DFT results

BeSnP<sub>2</sub> [Pmc2<sub>1</sub>], temperature: 300 by Boltzmann equation in PET-MAD, on a structure that the potential relaxed and DFT didn't → proportion of lattice thermal conductivity due to interband phonon tunnelling at room temperature (Boltzmann transport, machine-learned interatomic potential) 0.11 %, τ<sub>4ph</sub>⁻¹/τ<sub>tot</sub>⁻¹ for heat-carrying phonons at room temperature (machine-learned potential, Boltzmann equation) 6.3 %, phonon mean free path at which the normalized cumulative κ<sub>L</sub> reaches 0.5 (BTE with an MLFF, T = 300 K) 243.6 nm, lattice contribution to the a-axis thermal conductivity at room temperature (MLFF + BTE) 50.35 W m⁻¹ K⁻¹, phononic thermal conductivity κ<sub>ph</sub> parallel to the crystallographic b axis at room temperature from the BTE with a machine learning potential (MLP) 26.08 W m⁻¹ K⁻¹, c-axis lattice thermal conductivity at room temperature from the Boltzmann transport equation with a machine-learned potential 26.96 W m⁻¹ K⁻¹
GaMo<sub>4</sub>Se<sub>4</sub>S<sub>4</sub> [F-43m] by r2SCAN, with HSE06's ε∞ → frequency of the highest optical mode at the Γ point (LO–TO splitting included) 455 cm-1, largest principal refractive index 3.14
MgSnVO<sub>3</sub>F<sub>3</sub> [Pmn2<sub>1</sub>] by HSE06 → calculated smallest valence-to-conduction band separation at the same k-point 2.88 eV
La<sub>6</sub>Ni<sub>3</sub>Pd<sub>3</sub>P<sub>16</sub>S [P-43n] by r2SCAN → shear modulus G 59 GPa, Young's modulus 150 GPa
CaIrO3-type MgSiO<sub>3</sub> by r2SCAN → shear modulus G 130 GPa, Young's modulus 326 GPa [measured: MgSiO3 (orthorhombic perovskite, Pnma): shear modulus = 184 GPa; MgSiO3 (phase not stated): Young's modulus = 90 GPa (ceramic)]
Nb<sub>6</sub>InSb [Pm-3], (221) surface plane by r2SCAN → surface energy σ 2.04 J m⁻²
Mn<sub>3</sub>Ni<sub>2</sub>Zn [P-3m1] by r2SCAN → density ρ 7.46 g/cm3, energy relative to competing phases 0 meV/atom, cohesive energy (E<sub>coh</sub>) 3.64 eV atom⁻¹, Fermi-level density of states 0.20 per eV per atom
Ti<sub>4</sub>C<sub>3</sub>O [R-3m] by r2SCAN → calculated VBM–CBM gap 0.00 eV
Na<sub>2</sub>ZnSnS<sub>4</sub> [I-42m] by DD-r2SCANH with spin-orbit coupling → DD-r2SCANH minimum direct gap minus fundamental gap 0.16 eV
Li<sub>3</sub>Y<sub>3</sub>W<sub>2</sub>O<sub>12</sub> [Ia-3d] by r2SCAN → shear modulus G 79 GPa, Young's modulus 201 GPa
ScMg<sub>7</sub>N<sub>2</sub> [P-3m1] by PBEsol → shear modulus G 36 GPa, Young's modulus 89 GPa
Mn<sub>3</sub>Al<sub>22</sub>C<sub>14</sub> [P2/c] by r2SCAN → K<sub>0</sub> 146 GPa
Cs<sub>5</sub>SiAs<sub>3</sub> [P-62m], (21-30) surface plane by r2SCAN → surface energy σ 0.18 J m⁻²
ScTi<sub>3</sub>Mo<sub>2</sub>C<sub>6</sub> [R-3m] by linear response in r2SCAN → electron-phonon coupling strength 1.19
CaLu3AlSiO9 [P21/c] by r2SCAN → atomic volume 13.0 Å3/atom
perovskite CaMnO<sub>3</sub> [Pnma], (121) surface plane by r2SCAN → ionization potential 6.36 eV